Calculated properties

Q: What does r2SCAN meta-GGA give for ZnSr$_2$Ba$_2$ (P4/mmm)?
A: The e-ph resistivity at room temperature (I ∥ ab) is 109.5 micro-ohm cm, the c-axis ρ$_e$-ph at room temperature is 91.21 micro-ohm cm, the λ$_{ep}$ is 0.424 and the average distance an electron travels between collisions at room temperature is 3.462 nm.

Task: estimate the r2SCAN meta-GGA result for NiTiSi$_4$ (P4/mmm).
Answer: e-ph resistivity at room temperature (I ∥ ab) 17.04 micro-ohm cm, c-axis ρ$_e$-ph at room temperature 14.04 micro-ohm cm, λ$_{ep}$ 0.236 and average distance an electron travels between collisions at room temperature 10.95 nm

Task: estimate the DFT (PBEsol) result for RhCa$_2$ (I4/mcm).
Answer: e-ph resistivity at room temperature (I ∥ ab) 15.58 micro-ohm cm, c-axis ρ$_e$-ph at room temperature 11.23 micro-ohm cm, λ$_{ep}$ 0.221 and average distance an electron travels between collisions at room temperature 12.18 nm

Task: estimate the DFT (PBEsol) result for EuGe2-type barium disilicide ((0001) biaxial strain, ε$_∥$ = +1.5%, ε$_⊥$ = 0).
Answer: e-ph resistivity at room temperature (I ∥ ab) 25.30 micro-ohm cm, c-axis ρ$_e$-ph at room temperature 48.88 micro-ohm cm, λ$_{ep}$ 0.467 and average distance an electron travels between collisions at room temperature 6.890 nm

Task: estimate the r2SCAN meta-GGA result for TaZr (P4/nmm) (keeping the ZrMo lattice).
Answer: e-ph resistivity at room temperature (I ∥ ab) 27.61 micro-ohm cm, c-axis ρ$_e$-ph at room temperature 49.12 micro-ohm cm, λ$_{ep}$ 1.087 and average distance an electron travels between collisions at room temperature 2.296 nm

Q: What does r2SCAN meta-GGA give for PdCa$_2$ (I4/mmm)?
A: The e-ph resistivity at room temperature (I ∥ ab) is 10.11 micro-ohm cm, the c-axis ρ$_e$-ph at room temperature is 7.512 micro-ohm cm, the λ$_{ep}$ is 0.136 and the average distance an electron travels between collisions at room temperature is 22.62 nm.

Q: What does r2SCAN meta-GGA give for Al$_3$NiCa$_3$Si$_2$ (P$\bar{6}$2m)?
A: The e-ph resistivity at room temperature (I ∥ ab) is 32.58 micro-ohm cm, the c-axis ρ$_e$-ph at room temperature is 54.12 micro-ohm cm, the λ$_{ep}$ is 0.368 and the average distance an electron travels between collisions at room temperature is 7.707 nm.

Task: estimate the r2SCAN meta-GGA result for Mo$_5$Ta (P$\bar{3}$m1).
Answer: e-ph resistivity at room temperature (I ∥ ab) 5.043 micro-ohm cm, c-axis ρ$_e$-ph at room temperature 4.880 micro-ohm cm, λ$_{ep}$ 0.290 and average distance an electron travels between collisions at room temperature 16.70 nm